Computed values

At the rev-vdW-DF2 level, the reaction chain-C6* → CCCC* + C2* on Si-terminated NbSi2(10-12) (chain-C6: a chain of bare carbon atoms) (remark: this method missed its lab check) shows a barrier height from the adsorbed reactant to the transition state of 0.95 eV.

According to r2SCAN, F on O's site in amorphous InGaZnO4 (cooled at 270 K/ps) (charge -1, as a fluoride ion, with two electrons trapped near it, with F bonded to Ga at 1.87 Å, In at 2.40 Å, In at 2.55 Å) (remark: a learned potential made the glass; in a larger cell the conduction band may take its electrons) has a highest harmonic LVM wavenumber of the defect in a rigid host of 460 1/cm and a Bader effective charge of that F of -0.79 e.